DFT-r2SCAN predicts that Sr2Ga3Al5 (space group P-4m2, tetragonal) has a ratio of absorption cross-section to particle volume for a small sphere suspended in water at wavelengths of 400 to 700 nm of 9.4 μm²/μm³ and a ratio of absorption cross-section to particle volume for a small sphere suspended in water at wavelengths of 700 to 1350 nm of 4.7 μm²/μm³.
r2SCAN+rVV10 gives SrY4Se5 (space group C2/m, monoclinic) a ratio of absorption cross-section to particle volume for a small sphere suspended in water at wavelengths of 400 to 700 nm of 42 μm²/μm³ and a ratio of absorption cross-section to particle volume for a small sphere suspended in water at wavelengths of 700 to 1350 nm of 8.2 μm²/μm³.
DFT-r2SCAN gives CaPdPt (space group Imma) a ratio of absorption cross-section to particle volume for a small sphere suspended in water at wavelengths of 400 to 700 nm of 21 μm²/μm³ and a ratio of absorption cross-section to particle volume for a small sphere suspended in water at wavelengths of 700 to 1350 nm of 4.5 μm²/μm³.
DFT-r2SCAN gives LaAu4GaAl8 (space group I4/mmm, tetragonal) a ratio of absorption cross-section to particle volume for a small sphere suspended in water at wavelengths of 400 to 700 nm of 16 μm²/μm³ and a ratio of absorption cross-section to particle volume for a small sphere suspended in water at wavelengths of 700 to 1350 nm of 7.9 μm²/μm³.
DFT-r2SCAN gives La2Pt4SnSb3 (space group P-4m2, tetragonal) a ratio of absorption cross-section to particle volume for a small sphere suspended in water at wavelengths of 400 to 700 nm of 17 μm²/μm³ and a ratio of absorption cross-section to particle volume for a small sphere suspended in water at wavelengths of 700 to 1350 nm of 7.3 μm²/μm³.
DFT-r2SCAN gives LuOsB2 (space group Pnma, orthorhombic) a ratio of absorption cross-section to particle volume for a small sphere suspended in water at wavelengths of 400 to 700 nm of 12 μm²/μm³ and a ratio of absorption cross-section to particle volume for a small sphere suspended in water at wavelengths of 700 to 1350 nm of 4.4 μm²/μm³.
r2SCAN+rVV10 predicts that Ca4La2Sb3O2 (space group I4/mmm, tetragonal) has a ratio of absorption cross-section to particle volume for a small sphere suspended in water at wavelengths of 400 to 700 nm of 9.2 μm²/μm³ and a ratio of absorption cross-section to particle volume for a small sphere suspended in water at wavelengths of 700 to 1350 nm of 2.5 μm²/μm³.
DFT-r2SCAN gives Ta3Se4 (space group P63/m, hexagonal) a ratio of absorption cross-section to particle volume for a small sphere suspended in water at wavelengths of 400 to 700 nm of 12 μm²/μm³ and a ratio of absorption cross-section to particle volume for a small sphere suspended in water at wavelengths of 700 to 1350 nm of 2.9 μm²/μm³.